DFT results

[PBEsol ΔSCF on r2SCAN+rVV10 geometries] pristine Ru(0001), N atom (in C8H20N2Si; bonded to H, C and Si) of reacted SiH2(NHtBu)2 (split into C8H21N2Si (on Ru) and H (on Ru)), adsorbed at an areal density of 0.63/nm² (remark: its lab check passed, but had no case like this; other products may be lower): E_B(N 1s) (E_F = 0, calibrated to one experimental line) = 397.91 eV
[HSE06 ΔSCF on r2SCAN+rVV10 geometries] β-Si3N4(0001) termination carrying 6.0 NH2 + 6.0 NH per nm², surface N atom (bonded to 2 H and Si, and to Al of the adsorbate; donating an H bond to N; level with the adsorbate-free surface's top heavy atom; one of 2 alike) beside the adsorbed product of the step N-H* + AlMe3 → N-AlMe2* + CH4, adsorbed at an areal density of 0.67/nm² (remark: its lab check passed, but had no case like this; the product may have lower forms): N 1s XPS peak position on a binding-energy scale zeroed at the adsorbate-free surface's vacuum level and calibrated with one measured line = 402.59 eV, E_B(N 1s) − E_B(substrate N 1s) = 2.15 eV
[RPBE ΔSCF on r2SCAN+rVV10 geometries] gaseous tetrakis(dimethylamido)zirconium (Zr(NMe2)4), N atom (bonded to 2 C and Zr; one of 4 alike), free molecule (remark: its lab check passed, but lacked some of these elements): binding energy E_b of the nitrogen 1s level with respect to the vacuum level on a scale anchored to one measured peak = 402.79 eV, N 1s XPS peak shift in binding energy, referenced to N with 3 bonded H neighbours in NH3 vapour = -2.73 eV
[r2SCAN ΔSCF on r2SCAN+rVV10 geometries] GaN(10-10) (clean surface), surface N atom (bonded to 3 Ga, and to B of the adsorbate; level with the adsorbate-free surface's top heavy atom) beside reacted BCl3 (split into BCl2 (on N) and Cl (on Ga)), adsorbed at an areal density of 1.01/nm² (remark: its lab check passed, but had no case like this; other products may be lower): N 1s XPS peak position on a binding-energy scale zeroed at the adsorbate-free surface's vacuum level and calibrated with one measured line = 402.97 eV, E_B(N 1s) − E_B(substrate N 1s) = 1.18 eV, initial-state component of the N 1s binding energy shift with respect to the substrate line = 0.65 eV, final-state contribution to the N 1s core-level shift relative to the substrate peak = 0.53 eV
[r2SCAN ΔSCF on r2SCAN+rVV10 geometries] AlN(10-10) with one NH2 on each surface Al atom and one H on each surface N atom, surface N atom (bonded to Al, and to W of the adsorbate; accepting an H bond from N; level with the adsorbate-free surface's top heavy atom) beside the adsorbed product of the step N-H* + WF6 → N-WF5* + HF, adsorbed at an areal density of 1.08/nm² (remark: its lab check passed, but had no case like this; the product may have lower forms): N 1s XPS peak position on a binding-energy scale zeroed at the adsorbate-free surface's vacuum level and calibrated with one measured line = 400.55 eV, E_B(N 1s) − E_B(substrate N 1s) = -0.32 eV, initial-state component of the N 1s binding energy shift with respect to the substrate line = -0.30 eV, final-state contribution to the N 1s core-level shift relative to the substrate peak = -0.02 eV
[HSE06 ΔSCF on r2SCAN+rVV10 geometries] 4H-SiC(0001):OH (all top Si atoms singly terminated), N atom (in C8H25HfN4; bonded to H, 2 C and Hf; donating 2 H bonds to O) of reacted Hf(NMe2)4 (turned into C8H25HfN4 (with H from the slab, on O)), adsorbed at an areal density of 1.02/nm² (remark: its lab check passed, but had no case like this; an idealized termination; other products may be lower): N 1s XPS peak position on a binding-energy scale zeroed at the adsorbate-free surface's vacuum level and calibrated with one measured line = 405.08 eV
[PBEsol ΔSCF on HSE06 geometries] SiO2/4H-SiC structure with polar interfaces, added N atom (bonded to 3 Si at 1.71 to 1.76 Å; 4.1 Å into the 4H-SiC from the interface at the Si face (0001) of 4H-SiC) at a C vacancy with 3 N in place of 3 Si beside it (charge -3; 3.8 Å into the 4H-SiC from the interface at the Si face (0001) of 4H-SiC) in a stack (remark: atoms' shifts narrowly missed their lab check; one small model of the interface; includes a wider rearrangement of the stack; atoms move off their sites): binding energy of the nitrogen 1s core level from the top of the 4H-SiC valence band, calibrated using one experimental line = 395.30 eV
[r2SCAN ΔSCF on r2SCAN+rVV10 geometries] hydroxyl-covered monoclinic HfO2(-111) with OH densities of 2.3 nm⁻² (terminal) and 2.3 nm⁻² (bridging), N atom (bonded to 2 C and Ta; one of 5 alike) of intact adsorbed Ta(NMe2)5, adsorbed at an areal density of 0.76/nm² (remark: its lab check passed, but had no case like this; at best metastable, as a reacted form is lower): N 1s XPS peak position on a binding-energy scale zeroed at the adsorbate-free surface's vacuum level and calibrated with one measured line = 402.15 eV
[r2SCAN ΔSCF on r2SCAN+rVV10 geometries] bare h-La2O3(0001), N atom (in C2H6N; bonded to 2 C, and to 2 La of the surface) of the adsorbed product of the step SiMe3(NMe2) → SiMe3* + NMe2*, adsorbed at an areal density of 0.83/nm² (remark: its lab check passed, but had no case like this; the product may have lower forms; a little less sure, as it converged slowly): N 1s XPS peak position on a binding-energy scale zeroed at the adsorbate-free surface's vacuum level and calibrated with one measured line = 401.61 eV
[RPBE ΔSCF on r2SCAN+rVV10 geometries] distorted cubic TaN(100) without adsorbates, surface N atom (bonded to 5 Ta, and to Mo of the adsorbate; 0.5 Å below the adsorbate-free surface's top heavy atom) beside reacted MoF6 (split into F5Mo (on N and Ta) and F (on Ta)), adsorbed at an areal density of 0.65/nm² (remark: its lab check passed, but had no case like this; the thin slab distorts; the surface is metastable, as it has a lower form; the slab is probably too thin, so it may be 0.4 eV off; other products may be lower): E_B(N 1s) (E_F = 0, calibrated to one experimental line) = 398.01 eV, E_B(N 1s) − E_B(substrate N 1s) = -0.44 eV
[LAK ΔSCF on r2SCAN geometries] Hf0.5Zr0.5O2 (orthorhombic) between TiN(111) contacts, N atom (bonded to 6 Ti at 2.05 to 2.15 Å; 1.2 Å into the electrode from the electrode's outer plane that the polarization points away from) in a stack (remark: atoms' shifts narrowly missed their lab check; one small model of the interface; the stack's own moments are left out): E_B(N 1s) relative to E_F, calibrated to one measured peak = 397.47 eV, N 1s core-level shift (CLS) with respect to the mean line inside the electrode = 0.48 eV
[HSE06 ΔSCF on r2SCAN+rVV10 geometries] α-quartz SiO2(0001) with a geminal silanol density of 9.7 nm⁻², N atom (in C11H25HfN3; bonded to H, 2 C and Hf; donating an H bond to O; N-C 1.47 to 1.48 Å, N-Hf 2.31 Å) of reacted HfCp(NMe2)3 (turned into C11H25HfN3 (with H2 from the slab, on O)), adsorbed at an areal density of 0.70/nm² (remark: its lab check passed, but had no case like this; other products may be lower): N 1s XPS peak position on a binding-energy scale zeroed at the adsorbate-free surface's vacuum level and calibrated with one measured line = 405.45 eV
[HSE06 ΔSCF on r2SCAN+rVV10 geometries] adsorbate-free Si(100) with buckled Si-Si dimers in a p(2×2) arrangement, N atom (bonded to O and N, and to Si of the surface) of intact adsorbed N2O, adsorbed at an areal density of 0.85/nm² (remark: at best metastable, as a reacted form is lower; less sure, as electrons probably drifted into a level that the hole pulls down): N 1s XPS peak position on a binding-energy scale zeroed at the adsorbate-free surface's vacuum level and calibrated with one measured line = 407.02 eV
[RPBE ΔSCF on r2SCAN+rVV10 geometries] bare TiN(111), ending in Ti (remark: its lab check passed, but had no case like this): nitrogen 1s photoemission binding energy E_b of the bulk interior line, on a Fermi-referenced scale anchored to one measured line = 397.22 eV
[PBEsol ΔSCF on r2SCAN+rVV10 geometries] gaseous hexamethyldisilazane (SiMe3(NHSiMe3)), N atom (bonded to H and 2 Si), free molecule: binding energy E_b of the nitrogen 1s level with respect to the vacuum level on a scale anchored to one measured peak = 403.19 eV, N 1s XPS peak shift in binding energy, referenced to N with 3 bonded H neighbours in NH3 vapour = -2.33 eV
[r2SCAN ΔSCF on r2SCAN+rVV10 geometries] pristine Mo(110), N atom (bonded to 2 C and Si, and to Mo of the surface) of intact adsorbed SiMe3(NMe2), adsorbed at an areal density of 0.89/nm² (remark: its lab check passed, but had no case like this; at best metastable, as a reacted form is lower): E_B(N 1s) (E_F = 0, calibrated to one experimental line) = 399.69 eV
[PBEsol ΔSCF on r2SCAN+rVV10 geometries] amorphous InGaZnO4 with 6.9 OH per nm², N atom (in H8NSi3; bonded to 3 Si) of reacted trisilylamine (split into H8NSi3 (on O) and H (on Ga)), coverage 0.86 per nm² (remark: its lab check passed, but had no case like this; one small patch, and a learned potential made the glass; the surface is metastable, as it has a lower form; other products may be lower): N 1s XPS peak position on a binding-energy scale zeroed at the adsorbate-free surface's vacuum level and calibrated with one measured line = 402.75 eV
[r2SCAN ΔSCF on r2SCAN+rVV10 geometries] pristine Rh(111), N atom (bonded to 2 C and Zr) of intact adsorbed Zr(NMe2)4, adsorbed at an areal density of 1.01/nm² (remark: its lab check passed, but had no case like this; the hole is probably overscreened in this small cell; a charge-transfer final state, so the main line may lie higher): E_B(N 1s) (E_F = 0, calibrated to one experimental line) = 397.85 eV
[PBEsol ΔSCF on r2SCAN+rVV10 geometries] pristine Cu(111), N atom (in C6H6N; bonded to H and C, and to 2 Cu of the surface) of the adsorbed product of the step aniline → NHPh* + H* (aniline dissociates at a bond to H), adsorbed at an areal density of 1.14/nm² (remark: its lab check passed, but had no case like this; the product may have lower forms): E_B(N 1s) (E_F = 0, calibrated to one experimental line) = 397.98 eV
[r2SCAN ΔSCF on r2SCAN+rVV10 geometries] bare CoSi2(111), ending in a Si-Co-Si trilayer, N atom (bonded to H, C and Si, and to Si of the surface) of intact adsorbed SiH2(NHtBu)2, coverage 0.91 per nm² (remark: its lab check passed, but had no case like this; at best metastable, as a reacted form is lower): E_B(N 1s) (E_F = 0, calibrated to one experimental line) = 399.14 eV
[RPBE ΔSCF on r2SCAN+rVV10 geometries] gaseous acetonitrile (MeCN), N atom (bonded to C), free molecule: binding energy E_b of the nitrogen 1s level with respect to the vacuum level on a scale anchored to one measured peak = 405.21 eV, N 1s XPS peak shift in binding energy, referenced to N with 3 bonded H neighbours in NH3 vapour = -0.31 eV
[PBEsol ΔSCF on r2SCAN+rVV10 geometries] pristine monoclinic ZrO2(-111), N atom (in H6NSi2; bonded to 2 Si, and to Zr of the surface) of reacted trisilylamine (split into SiH3 (on O) and H6NSi2 (on Zr)), adsorbed at an areal density of 0.75/nm² (remark: its lab check passed, but had no case like this; other products may be lower): N 1s XPS peak position on a binding-energy scale zeroed at the adsorbate-free surface's vacuum level and calibrated with one measured line = 401.87 eV
[PBEsol ΔSCF on r2SCAN+rVV10 geometries] 0.25 ML O(fcc)/Ir(111)-(2×2), N atom (bonded to 2 C and Sn; one of 2 alike) of intact adsorbed Sn(NMe2)4, adsorbed at an areal density of 0.98/nm² (remark: its lab check passed, but had no case like this; partly dissociated, with a bond stretched by over 18%): E_B(N 1s) (E_F = 0, calibrated to one experimental line) = 397.51 eV
[r2SCAN ΔSCF on r2SCAN+rVV10 geometries] clean α-Al2O3(0001) slab, N atom (in C6H18N3Zr; bonded to 2 C and Zr) of reacted ZrCp(NMe2)3 (split into C6H18N3Zr (on Al and O) and C5H5 (on Al)), adsorbed at an areal density of 0.73/nm² (remark: its lab check passed, but had no case like this; other products may be lower): N 1s XPS peak position on a binding-energy scale zeroed at the adsorbate-free surface's vacuum level and calibrated with one measured line = 402.94 eV